Simulation summary

[r2SCAN+rVV10] Co2NiAl5 (space group I4mm): density of states N(E) averaged over approximately EF ± 0.2 eV = 0.506 states/eV per atom
[HSE03] Y2NiF8 (space group C2/m), (110) surface, 5.5 Å film: IP = 7.7 eV
[DFT (LDA)] Au2MgYZn2 (space group P-3m1): calculated band gap Eg = 0.0 eV
[PET-OMat-S (machine-learned potential)] Fe5Ir (space group P4/mmm): mean atomic volume = 12 Å^3/atom